V3Rh contact on O-terminated diamond(001) by DFT (r2SCAN) → interface energy per unit area -4.51 J/m2
PtSi contact on Ge(111) by DFT (r2SCAN) → interface energy per unit area 0.51 J/m2